zinc-blende gallium arsenide, Ga$_\text{As}$–N$_\text{As}$, charge 0, spin 1, about Cs symmetry, nucleus: As with 4 Ga at 2.45 to 2.47 Å, 4.02 Å from the atom with the most spin, mean of 2 alike, the higher in isotropic coupling's size of 2 such; hybrid DFT (HSE06) (remark: the ground state is unsure; the isotropic part lacks core polarization; in a test radical the isotropic part was over 25% off the all-electron value); principal HFCC A(⁷⁵As), smallest in magnitude: 14.1 MHz; ⁷⁵As principal hyperfine coupling constant of intermediate magnitude: 14.7 MHz; ⁷⁵As principal hyperfine coupling constant of largest magnitude: 41.7 MHz